DFT results

* monoclinic SnCl₄ (tin tetrachloride) [P2/c]: HSE03 calculated bandgap energy 3.37 eV
* rhombohedral ZrSiC₂ [R3m]: DFT (LDA) calculated bandgap energy 0.94 eV
* ZrMoO5 [I4mm]: DFT (LDA) calculated bandgap energy 0.69 eV
* SiZrO4 [I-4m2], -3.6% biaxial strain in the (001) plane: DFT (PBE) calculated bandgap energy 3.29 eV [measured: unstrained SiZrO4 (phase not stated): band gap 6.5 eV]
* orthorhombic NbTaN₂ [Imm2]: TPSS calculated bandgap energy 0.00 eV
* Ba3SrMo4O16 [P1], -0.75% biaxial strain in the (010) plane: AM05 calculated bandgap energy 3.92 eV
* cubic TiHfLaKO₆ [F4̄3m]: PBE0 calculated bandgap energy 4.64 eV
* TaTiS2Se2, sheet: PW91 calculated bandgap energy 0.00 eV